Simulation summary

Zn₂Ti (P6₃/mmc) by PBE (remark: doubtful) → density of states N(E) averaged over approximately EF ± 0.4 eV 0.677 states/eV per atom, largest atomic spin magnetic moment 0.890 μ_B
AlBi₂Pd₃Cl₂ (I-4m2) by PBE+D3(BJ) → mean atomic volume 21.8 Å^3/atom
Cd5STe4 (R3m) by PBEsol → mean atomic volume 32.2 Å^3/atom
BN, sheet, -0.75% biaxial strain in its plane by r²SCAN → strain-induced change in total energy 3.872 meV/atom, mean normal membrane stress (tension positive) -2.887 N/m